According to r2SCAN, an O atom (bonded to 2 In and 2 Ga; 2.57 Å from the defect) at an O vacancy holding one H (charge +1; as H on metal; the missing O was bonded to 3 In; nearest metals In at 2.1 Å, In at 2.3 Å, In at 2.5 Å, In at 3.1 Å and In at 3.2 Å) in amorphous In-Ga-Zn-O (In:Ga:Zn = 4:1:1) (remark: not checked against measurements; a learned potential made the glass; without the cell's charged background, about 0.2 eV higher per unit of positive charge; with the core hole its sign may differ) has a ΔEB(O 1s, initial state) with respect to the pristine-film O average of 0.12 eV and an O 1s binding energy shift in the initial-state approximation, relative to the same atom without the defect of 0.28 eV.

According to r2SCAN, an O atom (bonded to 3 In; 3.02 Å from the defect) at an O vacancy holding two H (charge +2; as one H on metal and a hydroxyl; the missing O was bonded to 3 In and 1 Ga; nearest metals In at 2.1 Å, Ga at 2.2 Å, In at 2.2 Å, In at 2.5 Å and In at 3.4 Å) in amorphous In-Ga oxide (In:Ga = 3:1) (remark: not checked against measurements; a learned potential made the glass; without the cell's charged background, about 0.2 eV higher per unit of positive charge; with the core hole its sign may differ) has a ΔEB(O 1s, initial state) with respect to the pristine-film O average of -0.49 eV and an O 1s binding energy shift in the initial-state approximation, relative to the same atom without the defect of 0.24 eV.

According to r2SCAN, an O atom (bonded to 1 In and 3 Zn; 3.95 Å from the defect) at interstitial H (charge +1; as a hydroxyl; nearest metals Zn at 2.5 Å, In at 2.6 Å, Zn at 2.6 Å, Zn at 2.6 Å and In at 3.0 Å) in amorphous oxide of In and Zn in the atomic ratio 1:2 (remark: not checked against measurements; a learned potential made the glass; includes a lasting rearrangement of the glass; without the cell's charged background, about 0.2 eV higher per unit of positive charge; with the core hole its sign may differ) has a ΔEB(O 1s, initial state) with respect to the pristine-film O average of 0.09 eV and an O 1s binding energy shift in the initial-state approximation, relative to the same atom without the defect of 0.12 eV.

At the r2SCAN level, an O atom (bonded to 1 In and 2 Ga; 2.17 Å from the defect) at an O vacancy holding two H (charge +2; as one H on metal and a hydroxyl; the missing O was bonded to 1 In and 2 Ga; nearest metals Ga at 1.8 Å, Ga at 1.9 Å, In at 2.5 Å, Ga at 3.2 Å and Ga at 3.6 Å) in amorphous oxide of In and Ga in the atomic ratio 1:5 (remark: not checked against measurements; a learned potential made the glass; without the cell's charged background, about 0.2 eV higher per unit of positive charge; with the core hole its sign may differ) shows a ΔEB(O 1s, initial state) with respect to the pristine-film O average of 0.43 eV and an O 1s binding energy shift in the initial-state approximation, relative to the same atom without the defect of 0.82 eV.

According to r2SCAN, an O atom (bonded to 1 In and 2 Ga; 2.91 Å from the defect) at an O vacancy (charge 0; the missing O was bonded to 2 In and 2 Ga; nearest metals Ga at 1.6 Å, In at 2.1 Å, Ga at 2.2 Å, In at 2.4 Å and Ga at 3.4 Å) in amorphous oxide of In and Ga in the atomic ratio 2:1 (remark: not checked against measurements; a learned potential made the glass; the structure isn't a minimum in HSE06; with the core hole its sign may differ) has a ΔEB(O 1s, initial state) with respect to the pristine-film O average of -0.31 eV and an O 1s binding energy shift in the initial-state approximation, relative to the same atom without the defect of -0.03 eV.

At the r2SCAN level, an O atom (bonded to 1 In and 3 Zn; 3.31 Å from the defect) at two interstitial H from a split H2 (charge 0; as one H on metal and a hydroxyl; the metals nearest to either H are Zn at 1.6 Å, Zn at 1.7 Å, Zn at 2.5 Å, Zn at 2.5 Å and In at 2.7 Å) in amorphous oxide of In and Zn in the atomic ratio 1:3 (remark: not checked against measurements; a learned potential made the glass; includes a lasting rearrangement of the glass; with the core hole its sign may differ) shows a ΔEB(O 1s, initial state) with respect to the pristine-film O average of 0.19 eV and an O 1s binding energy shift in the initial-state approximation, relative to the same atom without the defect of 0.25 eV.

According to r2SCAN, an O atom (neighbours Ga at 1.77 Å (which has 3 O), Ga at 1.83 Å (4 O), Zn at 2.08 Å (5 O); 3.12 Å from the defect) at an O vacancy (charge +2; the missing O was bonded to 1 In, 1 Ga and 1 Zn; nearest metals In at 2.1 Å, Ga at 2.4 Å, Zn at 2.7 Å, Ga at 3.6 Å and Ga at 3.7 Å) in a-InGaZnO4 model prepared by cooling at 3 K/ps (remark: not checked against measurements; a learned potential made the glass; includes a lasting rearrangement of the glass; without the cell's charged background, about 0.2 eV higher per unit of positive charge; with the core hole its sign may differ) has a ΔEB(O 1s, initial state) with respect to the pristine-film O average of 0.99 eV and an O 1s binding energy shift in the initial-state approximation, relative to the same atom without the defect of 0.89 eV.

According to r2SCAN, an O atom (bonded to 3 In and 1 Zn; 3.70 Å from the defect) at an O vacancy holding two H (charge 0; as two H on metals; the missing O was bonded to 1 In and 2 Zn; nearest metals Zn at 1.9 Å, In at 2.1 Å, Zn at 2.1 Å, Zn at 2.8 Å and Zn at 3.0 Å) in amorphous In-Ga-Zn oxide (In:Ga:Zn = 5:1:6) (remark: not checked against measurements; a learned potential made the glass; includes a lasting rearrangement of the glass; with the core hole its sign may differ) has a ΔEB(O 1s, initial state) with respect to the pristine-film O average of 0.03 eV and an O 1s binding energy shift in the initial-state approximation, relative to the same atom without the defect of 0.07 eV.

According to r2SCAN, an O atom (bonded to 1 Ga and 3 Zn; 3.19 Å from the defect) at an O vacancy (charge +2; the missing O was bonded to 2 Ga and 1 Zn; nearest metals Ga at 2.0 Å, Ga at 2.4 Å, Zn at 2.7 Å, Ga at 3.5 Å and Ga at 3.7 Å) in amorphous oxide of Ga and Zn in the atomic ratio 1:1 (remark: not checked against measurements; a learned potential made the glass; without the cell's charged background, about 0.2 eV higher per unit of positive charge; with the core hole its sign may differ) has a ΔEB(O 1s, initial state) with respect to the pristine-film O average of 0.27 eV and an O 1s binding energy shift in the initial-state approximation, relative to the same atom without the defect of -0.27 eV.

At the r2SCAN level, an O atom (bonded to 2 In and 2 Zn; 2.95 Å from the defect) at an O vacancy holding two H (charge 0; as two H on metals; the missing O was bonded to 1 Ga and 3 Zn; nearest metals Zn at 1.9 Å, Zn at 2.0 Å, Zn at 2.5 Å, Ga at 3.2 Å and Zn at 3.3 Å) in amorphous In-Ga-Zn-O (In:Ga:Zn = 2:1:3) (remark: not checked against measurements; a learned potential made the glass; with the core hole its sign may differ) shows a ΔEB(O 1s, initial state) with respect to the pristine-film O average of -0.32 eV and an O 1s binding energy shift in the initial-state approximation, relative to the same atom without the defect of 0.02 eV.

According to r2SCAN, an O atom (bonded to 2 In and 2 Zn; 2.92 Å from the defect) at an O vacancy holding two H (charge +2; as one H on metal and a hydroxyl; the missing O was bonded to 3 In and 1 Zn; nearest metals In at 2.2 Å, In at 2.4 Å, Zn at 2.5 Å, In at 3.1 Å and In at 3.2 Å) in amorphous In-Ga-Zn-O (In:Ga:Zn = 1:3:6) (remark: not checked against measurements; a learned potential made the glass; without the cell's charged background, about 0.2 eV higher per unit of positive charge; with the core hole its sign may differ) has a ΔEB(O 1s, initial state) with respect to the pristine-film O average of 0.66 eV and an O 1s binding energy shift in the initial-state approximation, relative to the same atom without the defect of 0.45 eV.

According to r2SCAN, an O atom (bonded to 1 In and 2 Ga; 3.11 Å from the defect) at an O vacancy holding one H (charge +1; as H on metal; the missing O was bonded to 3 Ga; nearest metals Ga at 1.6 Å, Ga at 2.8 Å, Ga at 2.9 Å, In at 3.1 Å and Ga at 3.5 Å) in amorphous oxide of In and Ga in the atomic ratio 1:2 (remark: not checked against measurements; a learned potential made the glass; without the cell's charged background, about 0.2 eV higher per unit of positive charge; with the core hole its sign may differ) has a ΔEB(O 1s, initial state) with respect to the pristine-film O average of 0.62 eV and an O 1s binding energy shift in the initial-state approximation, relative to the same atom without the defect of 0.02 eV.

According to r2SCAN, an O atom (bonded to 3 In and 1 Zn; to 3 In without the defect; 2.89 Å from the defect) at interstitial H (charge -1; as a hydroxyl; nearest metals In at 2.7 Å, In at 2.7 Å, In at 2.9 Å, In at 3.3 Å and In at 3.3 Å) in amorphous oxide of In and Zn in the atomic ratio 5:1 (remark: not checked against measurements; a learned potential made the glass; metals trap two of the electrons, and in HSE06 such forms are almost never as stable as charge +1; includes a lasting rearrangement of the glass; without the cell's charged background, about 0.2 eV higher per unit of positive charge; with the core hole its sign may differ) has a ΔEB(O 1s, initial state) with respect to the pristine-film O average of 0.06 eV and an O 1s binding energy shift in the initial-state approximation, relative to the same atom without the defect of 0.51 eV.

According to r2SCAN, an O atom (bonded to 4 Zn; 3.46 Å from the defect) at interstitial H (charge -1; as a hydroxyl; nearest metals Zn at 2.2 Å, Zn at 2.3 Å, Zn at 2.3 Å, Zn at 2.4 Å and Zn at 2.5 Å) in amorphous oxide of Ga and Zn in the atomic ratio 1:5 (remark: not checked against measurements; a learned potential made the glass; it may ionize in a larger cell; metals trap two of the electrons, and in HSE06 such forms are almost never as stable as charge +1; without the cell's charged background, about 0.2 eV higher per unit of positive charge; with the core hole its sign may differ) has a ΔEB(O 1s, initial state) with respect to the pristine-film O average of -0.51 eV and an O 1s binding energy shift in the initial-state approximation, relative to the same atom without the defect of -0.25 eV.

At the r2SCAN level, an O atom (bonded to 3 In; 3.86 Å from the defect) at interstitial H (charge +1; as a hydroxyl; nearest metals In at 2.5 Å, Ga at 2.6 Å, In at 2.7 Å, In at 2.7 Å and In at 2.7 Å) in amorphous In-Ga-Zn-O (In:Ga:Zn = 3:1:1) (remark: not checked against measurements; a learned potential made the glass; without the cell's charged background, about 0.2 eV higher per unit of positive charge; with the core hole its sign may differ) shows a ΔEB(O 1s, initial state) with respect to the pristine-film O average of 0.09 eV and an O 1s binding energy shift in the initial-state approximation, relative to the same atom without the defect of 0.13 eV.

According to r2SCAN, an O atom (bonded to 1 In and 2 Zn; to 2 In and 2 Zn without the defect; 1.54 Å from the defect) at interstitial H (charge -1; as a hydroxyl; nearest metals Zn at 2.3 Å, Zn at 2.5 Å, Zn at 2.5 Å, Zn at 2.6 Å and Zn at 2.9 Å) in amorphous In-Ga-Zn-O (In:Ga:Zn = 1:1:4) (remark: not checked against measurements; a learned potential made the glass; metals trap two of the electrons, and in HSE06 such forms are almost never as stable as charge +1; includes a lasting rearrangement of the glass; without the cell's charged background, about 0.2 eV higher per unit of positive charge; with the core hole its sign may differ) has a ΔEB(O 1s, initial state) with respect to the pristine-film O average of -0.54 eV and an O 1s binding energy shift in the initial-state approximation, relative to the same atom without the defect of -0.81 eV.

At the r2SCAN level, an O atom (bonded to 2 Ga and 1 Zn; 2.92 Å from the defect) at interstitial H (charge -1; as H on metal; nearest metals Ga at 1.5 Å, Ga at 2.6 Å, Ga at 2.8 Å, Ga at 3.4 Å and Zn at 3.4 Å) in amorphous In-Ga-Zn-O (In:Ga:Zn = 1:2:1) (remark: not checked against measurements; a learned potential made the glass; usually not the lowest form at this charge; includes a lasting rearrangement of the glass; without the cell's charged background, about 0.2 eV higher per unit of positive charge; with the core hole its sign may differ) shows a ΔEB(O 1s, initial state) with respect to the pristine-film O average of -0.49 eV and an O 1s binding energy shift in the initial-state approximation, relative to the same atom without the defect of 0.14 eV.

According to r2SCAN, an O atom (bonded to 1 In and 3 Zn; to 4 Zn without the defect; 2.52 Å from the defect) at interstitial H (charge -1; as H on metal; nearest metals Zn at 1.7 Å, Zn at 1.7 Å, Zn at 1.9 Å, Zn at 3.1 Å and Zn at 3.2 Å) in amorphous oxide of In and Zn in the atomic ratio 1:5 (remark: not checked against measurements; a learned potential made the glass; usually not the lowest form at this charge; without the cell's charged background, about 0.2 eV higher per unit of positive charge; with the core hole its sign may differ) has a ΔEB(O 1s, initial state) with respect to the pristine-film O average of 0.45 eV and an O 1s binding energy shift in the initial-state approximation, relative to the same atom without the defect of 0.37 eV.

According to r2SCAN, an O atom (bonded to 2 Ga and 1 Zn; 3.36 Å from the defect) at an O vacancy holding two H (charge +2; as one H on metal and a hydroxyl; the missing O was bonded to 2 Ga and 1 Zn; nearest metals Ga at 1.8 Å, Ga at 2.1 Å, Zn at 2.5 Å, Ga at 2.9 Å and Ga at 3.1 Å) in amorphous oxide of Ga and Zn in the atomic ratio 5:1 (remark: not checked against measurements; a learned potential made the glass; without the cell's charged background, about 0.2 eV higher per unit of positive charge; with the core hole its sign may differ) has a ΔEB(O 1s, initial state) with respect to the pristine-film O average of -0.05 eV and an O 1s binding energy shift in the initial-state approximation, relative to the same atom without the defect of 0.11 eV.

According to r2SCAN, an O atom (bonded to 2 Ga; 2.61 Å from the defect) at an O vacancy holding one H (charge +1; as H on metal; the missing O was bonded to 2 Ga and 1 Zn; nearest metals Ga at 1.7 Å, Ga at 2.2 Å, Zn at 2.7 Å, Ga at 2.9 Å and Ga at 3.5 Å) in amorphous In-Ga-Zn-O (In:Ga:Zn = 1:4:1) (remark: not checked against measurements; a learned potential made the glass; without the cell's charged background, about 0.2 eV higher per unit of positive charge; with the core hole its sign may differ) has a ΔEB(O 1s, initial state) with respect to the pristine-film O average of -0.12 eV and an O 1s binding energy shift in the initial-state approximation, relative to the same atom without the defect of 0.21 eV.

At the r2SCAN level, an O atom (bonded to 3 In; 2.80 Å from the defect) at an O vacancy (charge +2; the missing O was bonded to 3 In and 1 Ga; nearest metals Ga at 2.2 Å, In at 2.3 Å, In at 2.8 Å and Ga at 3.9 Å) in amorphous In-Ga-Zn-O (In:Ga:Zn = 10:1:1) (remark: not checked against measurements; a learned potential made the glass; includes a lasting rearrangement of the glass; without the cell's charged background, about 0.2 eV higher per unit of positive charge; with the core hole its sign may differ) shows a ΔEB(O 1s, initial state) with respect to the pristine-film O average of -0.16 eV and an O 1s binding energy shift in the initial-state approximation, relative to the same atom without the defect of -0.02 eV.

At the r2SCAN level, an O atom (bonded to 3 In and 1 Zn; 3.88 Å from the defect) at interstitial H (charge -1; as H on metal; nearest metals In at 1.8 Å, In at 1.9 Å, In at 3.0 Å, In at 3.4 Å and Zn at 3.7 Å) in amorphous oxide of In and Zn in the atomic ratio 2:1 (remark: not checked against measurements; a learned potential made the glass; usually not the lowest form at this charge; includes a lasting rearrangement of the glass; without the cell's charged background, about 0.2 eV higher per unit of positive charge; with the core hole its sign may differ) shows a ΔEB(O 1s, initial state) with respect to the pristine-film O average of 0.46 eV and an O 1s binding energy shift in the initial-state approximation, relative to the same atom without the defect of -0.04 eV.

At the r2SCAN level, an O atom (neighbours Ga at 1.89 Å (which has 4 O), Ga at 1.92 Å (4 O), Ga at 1.93 Å (5 O); 2.17 Å from the defect) at an O vacancy holding one H (charge +1; as H on metal; the missing O was bonded to 3 Ga; nearest metals Ga at 1.9 Å, Ga at 2.0 Å, Ga at 2.4 Å, Ga at 2.8 Å and Ga at 3.6 Å) in a-Ga2O3 (remark: not checked against measurements; a learned potential made the glass; without the cell's charged background, about 0.2 eV higher per unit of positive charge; with the core hole its sign may differ) shows a ΔEB(O 1s, initial state) with respect to the pristine-film O average of 0.46 eV and an O 1s binding energy shift in the initial-state approximation, relative to the same atom without the defect of 1.00 eV.

At the r2SCAN level, an O atom (bonded to 1 Ga and 2 Zn; 3.01 Å from the defect) at an O vacancy with one H 2.0 Å away (charge -1; as H on metal; the missing O was bonded to 2 Ga and 2 Zn; the metals nearest to the vacant site are Ga at 1.5 Å, Zn at 1.6 Å, Ga at 2.0 Å, Zn at 2.7 Å and Zn at 2.8 Å) in amorphous oxide of Ga and Zn in the atomic ratio 2:1 (remark: not checked against measurements; a learned potential made the glass; metals trap two of the electrons; without the cell's charged background, about 0.2 eV higher per unit of positive charge; with the core hole its sign may differ) shows a ΔEB(O 1s, initial state) with respect to the pristine-film O average of -0.14 eV and an O 1s binding energy shift in the initial-state approximation, relative to the same atom without the defect of 0.19 eV.

According to r2SCAN, an O atom (bonded to 2 In and 2 Ga; 2.82 Å from the defect) at interstitial H (charge -1; as a hydroxyl; nearest metals Ga at 2.6 Å, In at 2.6 Å, In at 2.6 Å, Ga at 3.1 Å and In at 3.2 Å) in amorphous oxide of In and Ga in the atomic ratio 1:1 (remark: not checked against measurements; a learned potential made the glass; it may ionize in a larger cell; metals trap two of the electrons, and in HSE06 such forms are almost never as stable as charge +1; includes a lasting rearrangement of the glass; without the cell's charged background, about 0.2 eV higher per unit of positive charge; with the core hole its sign may differ) has a ΔEB(O 1s, initial state) with respect to the pristine-film O average of 0.24 eV and an O 1s binding energy shift in the initial-state approximation, relative to the same atom without the defect of -0.60 eV.

At the r2SCAN level, an O atom (bonded to 2 In and 1 Ga; to 2 In and 2 Ga without the defect; 3.10 Å from the defect) at an O vacancy holding one H (charge -1; as H on metal; the missing O was bonded to 2 In, 1 Ga and 1 Zn; nearest metals Ga at 1.6 Å, In at 2.1 Å, In at 2.2 Å, Zn at 2.9 Å and Zn at 3.0 Å) in amorphous In-Ga-Zn-O (In:Ga:Zn = 3:2:1) (remark: not checked against measurements; a learned potential made the glass; it may ionize in a larger cell; metals trap two of the electrons, and in HSE06 such forms are almost never as stable as charge +1; without the cell's charged background, about 0.2 eV higher per unit of positive charge; with the core hole its sign may differ) shows a ΔEB(O 1s, initial state) with respect to the pristine-film O average of -0.30 eV and an O 1s binding energy shift in the initial-state approximation, relative to the same atom without the defect of -0.44 eV.

At the r2SCAN level, an O atom (bonded to 1 Ga and 2 Zn; 2.60 Å from the defect) at an O vacancy holding one H (charge -1; as H on metal; the missing O was bonded to 1 Ga and 3 Zn; nearest metals Zn at 1.8 Å, Zn at 1.9 Å, Ga at 2.3 Å, Zn at 2.4 Å and Zn at 3.3 Å) in amorphous oxide of Ga and Zn in the atomic ratio 1:2 (remark: not checked against measurements; a learned potential made the glass; metals trap two of the electrons, and in HSE06 such forms are almost never as stable as charge +1; includes a lasting rearrangement of the glass; without the cell's charged background, about 0.2 eV higher per unit of positive charge; with the core hole its sign may differ) shows a ΔEB(O 1s, initial state) with respect to the pristine-film O average of -0.43 eV and an O 1s binding energy shift in the initial-state approximation, relative to the same atom without the defect of -0.01 eV.

According to r2SCAN, an O atom (bonded to 1 In and 2 Ga; 3.67 Å from the defect) at interstitial H (charge -1; as a hydroxyl; nearest metals Ga at 2.4 Å, Ga at 2.8 Å, Zn at 2.8 Å, In at 2.9 Å and In at 3.1 Å) in amorphous In-Ga-Zn oxide (In:Ga:Zn = 2:3:1) (remark: not checked against measurements; a learned potential made the glass; it may ionize in a larger cell; metals trap two of the electrons, and in HSE06 such forms are almost never as stable as charge +1; includes a lasting rearrangement of the glass; without the cell's charged background, about 0.2 eV higher per unit of positive charge; with the core hole its sign may differ) has a ΔEB(O 1s, initial state) with respect to the pristine-film O average of 0.70 eV and an O 1s binding energy shift in the initial-state approximation, relative to the same atom without the defect of 0.13 eV.